Q: What does DD-PBE0 on HSE06 geometries give for a missing Al atom (v_Al) in theta-Al₂O₃ (charge 0, spin 3/2, on the Al site with 4 O at a mean 1.77 Å, about C2 symmetry, nucleus: O with 3 Al at 1.80 to 1.93 Å, 3.06 Å from the atom with the most spin, mean of 2 alike) (remark: the ground state is unsure)?
A: The ¹⁷O isotropic hyperfine coupling constant is -19.2 MHz, the b(¹⁷O) in A∥ = a + 2b is -27.3 MHz, the oxygen-17 quadrupole coupling constant (QCC) is -7.06 MHz and the net unpaired spin inside the atomic Voronoi polyhedron is 0.495 electrons.

Task: estimate the r2SCAN on HSE06 geometries result for B at an interstitial site (Bᵢ) in α-quartz SiO₂ (charge +2, spin 1/2, about C1 symmetry, nucleus: O with 1 B at 1.48 Å and 2 Si at 1.77 to 1.79 Å, 1.48 Å from the atom with the most spin) (remark: this charge is never the stable one; in a test radical the isotropic part was over 25% off the all-electron value).
Answer: ¹⁷O isotropic hyperfine coupling constant -73.6 MHz and b(¹⁷O) in A∥ = a + 2b -4.76 MHz

Q: What does PBEsol on HSE06 geometries give for substitutional Fe on the Hf site (Fe_Hf) in monoclinic HfO₂ (P2₁/c) (charge +1, spin 5/2, about C1 symmetry, nucleus: O with 1 Fe at 2.21 Å and 2 Hf at 2.21 to 2.25 Å, 2.21 Å from the atom with the most spin) (remark: not a gapped ground state in this method)?
A: The ¹⁷O isotropic hyperfine coupling constant is -14.7 MHz, the b(¹⁷O) in A∥ = a + 2b is -16.2 MHz, the oxygen-17 quadrupole coupling constant (QCC) is -8.84 MHz and the net unpaired spin inside the atomic Voronoi polyhedron is 0.718 electrons.

Q: What does DD-PBE0 on HSE06 geometries give for substitutional Al on the Hf site (Al_Hf) in ordered Hf₀.₅Zr₀.₅O₂ (Pc) (polar orthorhombic phase, Hf and Zr in alternate (001) planes, charge +1, spin 1, about C1 symmetry, nucleus: O with 1 Al at 1.88 Å and 2 Zr at 2.06 to 2.22 Å, 2.61 Å from the atom with the most spin) (remark: a lower, rearranged state exists)?
A: The ¹⁷O isotropic hyperfine coupling constant is -5.35 MHz, the b(¹⁷O) in A∥ = a + 2b is -5.09 MHz and the net unpaired spin inside the atomic Voronoi polyhedron is 0.064 electrons.

Q: What does HSE06 give for P on O's site in InGaZnO4 (P2/m) (Ga and Zn ordered in rows, charge +2, spin 1/2, on the O site with 2 Ga and 2 Zn at a mean 2.03 Å, about C1 symmetry, nucleus: O with 2 Ga at 1.94 to 1.96 Å and 2 Zn at 1.99 to 2.07 Å, 3.26 Å from the atom with the most spin) (remark: this charge is never the stable one)?
A: The ¹⁷O isotropic hyperfine coupling constant is -22.6 MHz, the b(¹⁷O) in A∥ = a + 2b is -7.98 MHz, the oxygen-17 quadrupole coupling constant (QCC) is 3.12 MHz, the EFG asymmetry parameter η is 0.87, the net unpaired spin inside the atomic Voronoi polyhedron is 0.048 electrons and the s-orbital spin population in the atom's PAW sphere is 0.003 electrons.

Task: estimate the DD-PBE0 on HSE06 geometries result for substitutional C on the O site (C_O) in monoclinic ZrO₂ (charge +1, spin 1/2, on the O site with 3 Zr at a mean 2.09 Å, about C1 symmetry, nucleus: O with 4 Zr at 2.16 to 2.29 Å, 2.65 Å from the atom with the most spin) (remark: this charge is never the stable one).
Answer: ¹⁷O isotropic hyperfine coupling constant -9.66 MHz, b(¹⁷O) in A∥ = a + 2b -4.45 MHz, oxygen-17 quadrupole coupling constant (QCC) -1.00 MHz and net unpaired spin inside the atomic Voronoi polyhedron 0.027 electrons